Calculated properties

aluminium nitride, Mg–C complex (Mg(Al)–C(N)), charge +1, spin 1/2, about C1 symmetry, nucleus: N with 1 C at 1.59 Å and 3 Al at 1.83 to 1.99 Å, 1.59 Å from the atom with the most spin by DFT-HSE06 (remark: this charge is never the stable one) → a_iso(¹⁴N) 2.10 MHz, nitrogen-14 anisotropic hyperfine parameter (A∥ − a)/2 5.06 MHz, CQ(¹⁴N) 4.34 MHz, ηQ 0.29, atomic spin population (Voronoi partitioning) 0.082 electrons, s-projected spin magnetization within the atom's PAW sphere 0.002 electrons
β-trisilicon tetranitride in P6₃/m, no. 176, Rh-for-Si substitution (Rh(Si)), charge -2, spin 3/2, about Cs symmetry, nucleus: N with 3 Si at 1.70 to 1.75 Å, 4.53 Å from the atom with the most spin, mean of 2 alike by DFT-HSE06 → a_iso(¹⁴N) 1.32 MHz, nitrogen-14 anisotropic hyperfine parameter (A∥ − a)/2 0.14 MHz, CQ(¹⁴N) -2.05 MHz, ηQ 0.32, atomic spin population (Voronoi partitioning) 0.007 electrons, s-projected spin magnetization within the atom's PAW sphere 0.001 electrons
gallium mononitride, Mn–Mg complex (Mn(Ga)–Mg(Ga)), charge 0, spin 3/2, about Cs symmetry, nucleus: N with 1 Mn at 1.81 Å, 2 Ga at 1.97 to 1.98 Å and 1 Mg at 2.12 Å, 1.81 Å from the atom with the most spin by DD-PBE0 on HSE06 geometries → a_iso(¹⁴N) -3.38 MHz, nitrogen-14 anisotropic hyperfine parameter (A∥ − a)/2 -1.94 MHz, CQ(¹⁴N) 1.61 MHz, atomic spin population (Voronoi partitioning) -0.071 electrons
h-boron nitride, H–Mg complex (Hᵢ–Mg(B)), at the measured lattice, charge +1, spin 1/2, about C1 symmetry, nucleus: N with 2 B at 1.41 to 1.42 Å and 1 Mg at 1.96 Å, 2.69 Å from the atom with the most spin by PBEsol on HSE06 geometries → a_iso(¹⁴N) 25.5 MHz, nitrogen-14 anisotropic hyperfine parameter (A∥ − a)/2 13.3 MHz, CQ(¹⁴N) -1.23 MHz, atomic spin population (Voronoi partitioning) 0.258 electrons